Simulation summary

PBE+rVV10L run on TiSnS4 (P3m1), at 1 GPa (remark: doubtful: the gap is so narrow that the bands may be inverted) finished: electron effective mass m* = 0.69 mₑ
GFN1-xTB (tight binding) run on ordered Ge₀.₁₂₅Si₀.₈₇₅C (P3m1, no. 156), -0.75% axial strain in the [0001] direction finished: electron effective mass m* = 0.55 mₑ
PBEsol run on HfPbGeSiO8 (P2) finished: electron effective mass m* = 0.31 mₑ
r2SCAN+rVV10 run on Ge3SO6 (Cmcm) finished: electron effective mass m* = 0.77 mₑ
PBE+D3(BJ)+U run on 6H-zinc sulfide (P6₃mc, no. 186), (0001) in-plane biaxial strain of -4.5% finished: electron effective mass m* = 0.19 mₑ [experiment: unstrained ZnS (hexagonal (C6v)): electron mass = 0.28 m_e (single crystal)]
PBEsol run on Mg₂GeSnO₆ (R3, no. 146) finished: electron effective mass m* = 0.31 mₑ
r2SCAN run on Al2SbAs (Pmn21) finished: electron effective mass m* = 0.35 mₑ
PBEsol run on BaInO₂I (Cmcm, no. 63) finished: electron effective mass m* = 0.36 mₑ